DFT results

* ordered Pb<sub>2</sub>CdS<sub>1.5</sub>Se<sub>1.5</sub> [C2/m, no. 12]: GGA-PBEsol Debye temperature (elastic) 209.8 K
* ordered Hf<sub>0.5</sub>Zr<sub>0.5</sub>As<sub>0.5</sub>P<sub>0.5</sub> [R3m, no. 160]: GGA-PBEsol Debye temperature (elastic) 395.7 K
* In<sub>2</sub>SnTe<sub>5</sub> [P1, no. 1]: GGA-PBEsol Debye temperature (elastic) 127.9 K
* ordered Cd<sub>0.6</sub>Zn<sub>0.4</sub>Te [I-4m2, no. 119]: GGA-PBEsol Debye temperature (elastic) 180.4 K
* Ba4Cu2AsP [P2/m]: GGA-PBEsol Debye temperature (elastic) 164.3 K
* GaK<sub>2</sub>Se<sub>6</sub>Tl [Cm, no. 8]: GGA-PBEsol Debye temperature (elastic) 155.3 K
* ordered Cd<sub>0.25</sub>Hg<sub>0.25</sub>Zn<sub>0.5</sub>Se [Cm, no. 8]: Stillinger-Weber (force field) Debye temperature (elastic) 231.2 K
* As<sub>4</sub>In<sub>6</sub>PSb [Pmm2, no. 25]: GGA-PBEsol Debye temperature (elastic) 232.9 K